Computed values

Compound, Space group, System, Method, Result
Al2AsSb, Pmn21, at 6 GPa, r2SCAN, first-shell Sb bond distance (max.) 2.596 Å; volume change -7.613 %
tetragonal Pt2CuAl, "P4/mbm, tetragonal", fixed Pt2PdAl cell, HSE06, N(E) within ~0.4 eV of E_F 0.233 states/eV per atom